Simulation summary

Task: estimate the PBEsol on HSE06 geometries result for a nearest-neighbor B(Ga)–V(Ga) pair in wurtzite GaN (P6₃mc, hexagonal) (charge -1, spin 1, about C1 symmetry, nucleus: Ga with 4 N at 1.92 to 1.96 Å, 5.26 Å from the atom with the most spin) (remark: the isotropic part lacks core polarization).
Answer: isotropic ⁶⁹Ga hyperfine coupling a -38.2 MHz and axial ⁶⁹Ga hyperfine coupling b (A∥ = a + 2b) 0.66 MHz

Q: What does hybrid DFT (HSE06) give for a nearest-neighbor Ge(Ga)–V(Ga) pair in beta-Ga₂O₃ (C2/m, monoclinic) (charge -1, spin 1/2, on the Ga site with 4 O at a mean 1.84 Å and the Ga site with 4 O at a mean 1.84 Å, about Cs symmetry, nucleus: Ga with 6 O at 1.91 to 2.12 Å, 2.01 Å from the atom with the most spin) (remark: this charge is never the stable one; the isotropic part lacks core polarization)?
A: The isotropic ⁶⁹Ga hyperfine coupling a is -79.2 MHz and the axial ⁶⁹Ga hyperfine coupling b (A∥ = a + 2b) is 0.72 MHz.

Q: What does DD-PBE0 on HSE06 geometries give for the point defect As(Ga) in zinc-blende AsGa (F4̄3m, cubic) (charge +1, spin 1/2, about Td symmetry, nucleus: Ga with 4 As at 2.44 to 2.47 Å, 2.47 Å from the atom with the most spin, mean of 12 alike) (remark: the isotropic part lacks core polarization)?
A: The isotropic ⁶⁹Ga hyperfine coupling a is -8.89 MHz and the axial ⁶⁹Ga hyperfine coupling b (A∥ = a + 2b) is 0.69 MHz.

Q: What does DD-PBE0 on HSE06 geometries give for a nearest-neighbor Zn(Ga)–Zn(Ga) pair in GaInO₄Zn (P2/m, monoclinic) (Ga and Zn ordered in rows, charge +1, spin 3/2, about Cs symmetry, nucleus: Ga with 5 O at 1.84 to 2.15 Å, 3.97 Å from the atom with the most spin, mean of 2 alike) (remark: the isotropic part lacks core polarization)?
A: The isotropic ⁶⁹Ga hyperfine coupling a is -22.6 MHz and the axial ⁶⁹Ga hyperfine coupling b (A∥ = a + 2b) is 0.38 MHz.

Task: estimate the r2SCAN on HSE06 geometries result for the point defect Hᵢ in zinc-blende GaP (F4̄3m, cubic) (charge 0, spin 1/2, about C3v symmetry, nucleus: Ga with 4 P at 2.36 Å, 3.87 Å from the atom with the most spin, mean of 3 alike) (remark: this charge is never the stable one; the isotropic part lacks core polarization; in a test radical the isotropic part was over 25% off the all-electron value).
Answer: isotropic ⁶⁹Ga hyperfine coupling a 60.3 MHz and axial ⁶⁹Ga hyperfine coupling b (A∥ = a + 2b) 3.66 MHz

Task: estimate the DD-PBE0 on HSE06 geometries result for a nearest-neighbor Ga(In)–V(In) pair in cubic In₂O₃ (charge 0, spin 1/2, on the In site with 6 O at a mean 2.19 Å and the In site with 6 O at a mean 2.19 Å, about C1 symmetry, nucleus: Ga with 5 O at 1.88 to 2.12 Å, part of the defect, 3.3 Å from the atom with the most spin) (remark: the isotropic part lacks core polarization).
Answer: isotropic ⁶⁹Ga hyperfine coupling a -1.49 MHz and axial ⁶⁹Ga hyperfine coupling b (A∥ = a + 2b) 0.30 MHz